Formula & Case & Method & Result \\
\hline
first intermediate in the aqueous cleavage of the Si-N bond of Si(OH)-NH at a corner of the cage Si4(NH)6, whose other corners bear H (a cluster model of silicon nitride) by F⁻ & 3 further explicit waters, etchant at 1 mol/L, associative path; at this point: adduct & B3LYP-D4/C-PCM & Si-N distance (bond to the leaving group) 1.857 Å; Si-F distance (new bond) 1.845 Å; angle between the new bond and the bond to the leaving group 176 degrees \\
the intermediate in the aqueous cleavage of the Si-N bond of Si(OH)2-NH in the ring Si(OH)2NH(SiH2NH)3 (a cluster model of silicon nitride) by HF with H3O⁺ & 3 further explicit waters, etchant at 1 mol/L, its parts already together, associative path; at this point: adduct & B3LYP-D4/C-PCM & Si-N distance (bond to the leaving group) 1.869 Å; Si-F distance (new bond) 1.731 Å; angle between the new bond and the bond to the leaving group 87 degrees \\
second transition state in the aqueous cleavage of the Si-N bond of Si(OH)3-NHSiH3 (a cluster model of silicon nitride) by H3PO4 with H3O⁺ & 3 further explicit waters, etchant at 1 mol/L, its parts already together, associative path; at this point: Si-N breaks & B3LYP-D4/C-PCM & Si-N distance (bond to the leaving group) 2.550 Å; magnitude of the imaginary frequency 118 cm-1 \\
the second intermediate in the aqueous cleavage of the Si-N bond of Si(NH2)2(OH)-NHSiH3 (a cluster model of silicon nitride) by H2SO4 & 3 further explicit waters, etchant at 1 mol/L, its parts already together, associative path; at this point: adduct & B3LYP-D4/C-PCM & Si-N distance (bond to the leaving group) 1.762 Å \\
fourth transition state in the aqueous cleavage of the Si-N bond of Si(NH2)2(OH)-NHSiH3 (a cluster model of silicon nitride) by NH3 & 3 further explicit waters, etchant at 1 mol/L, associative path; at this point: Si-N breaks & B3LYP-D4/C-PCM & Si-N distance (bond to the leaving group) 2.542 Å; magnitude of the imaginary frequency 122 cm-1 \\
second transition state in the aqueous cleavage of the Si-N bond of Si(OH)3-NH2 (a cluster model of silicon nitride) by water (helped by F⁻) & 3 further explicit waters, etchant at 1 mol/L, associative path; at this point: Si-N breaks and H transfer & B3LYP-D4/C-PCM & Si-N distance (bond to the leaving group) 2.429 Å; magnitude of the imaginary frequency 194 cm-1 \\
the fourth intermediate in the aqueous cleavage of the Si-N bond of Si(NH2)3-N(SiH3)2 (a cluster model of silicon nitride) by HF with H3PO4 & 3 further explicit waters, etchant at 1 mol/L, its parts already together, associative path; at this point: adduct & B3LYP-D4/C-PCM & Si-N distance (bond to the leaving group) 2.000 Å \\
the intermediate in the aqueous cleavage of the Si-N bond of Si(OH)3-NH2 (a cluster model of silicon nitride) by F⁻ with NH4⁺ & 3 further explicit waters, etchant at 1 mol/L, its parts already together, associative path; at this point: adduct & B3LYP-D4/C-PCM & Si-N distance (bond to the leaving group) 1.963 Å; Si-F distance (new bond) 1.706 Å; angle between the new bond and the bond to the leaving group 178 degrees \\